{"compound": "CrSi", "space_group": "P213", "method": "HSE06", "calculated VBM–CBM gap [eV]": 0.0, "experiment": "band gap 0 eV (metallic, no gap)"}
{"compound": "In3BP4", "space_group": "#44", "method": "HSE06", "remark": "doubtful", "calculated VBM–CBM gap [eV]": 0.3}
{"compound": "Cu2Ga2Sn", "space_group": "#164", "method": "HSE06", "calculated VBM–CBM gap [eV]": 0.0}
{"compound": "Fe2TeS6", "space_group": "#136", "method": "LDA", "calculated VBM–CBM gap [eV]": 0.0}
{"compound": "Tl2PbF2I4", "space_group": "I4/mmm", "method": "r2SCAN", "remark": "doubtful: two programs disagree under PBEsol", "calculated VBM–CBM gap [eV]": 0.4}
{"compound": "BaAgPO4", "space_group": "#113", "method": "B3LYP", "calculated VBM–CBM gap [eV]": 3.9}
{"compound": "Heusler TiCu2Al", "method": "TM", "calculated VBM–CBM gap [eV]": 0.0}
{"compound": "Mg7MnO8", "space_group": "#123", "system": "-0.5% axial strain in the [110] direction", "method": "HSE06", "calculated VBM–CBM gap [eV]": 2.3}
{"compound": "LaInS2", "space_group": "#166", "method": "HSE06", "calculated VBM–CBM gap [eV]": 2.2}
{"compound": "CuN3 (copper(I) azide)", "space_group": "#141", "system": "pressure: 4 GPa", "method": "MS2", "calculated VBM–CBM gap [eV]": 0.9, "experiment": "CuN3 (I41/a) at ambient pressure: band gap 4.17 eV"}
{"compound": "AgSnGaF6", "space_group": "P3", "system": "on the lattice of InSnGaF6", "method": "HSE06", "calculated VBM–CBM gap [eV]": 4.6}
{"compound": "C8H6F3NO", "space_group": "#2", "system": "pressure: 3 GPa", "method": "LDA", "calculated VBM–CBM gap [eV]": 3.1}